crystal, symmetry, system, theory, result
IrSeF, P3m1, -, rev-vdW-DF2, harmonic mean of the directional hole effective masses 0.632 m_e; arithmetic mean of the Voigt and Reuss shear moduli 31.51 GPa; VRH Young's modulus 80.07 GPa; elastic stiffness coefficient c11 171.4 GPa; elastic stiffness coefficient c12 59.14 GPa
Zr₂SnSSe₅, Cm, biaxially strained by +1.6% in the (001) plane, r²SCAN+D3(BJ), E(ε) − E(0) 4.929 meV per atom; average in-plane stress (σ_xx + σ_yy)/2 (tensile > 0) 1.918 GPa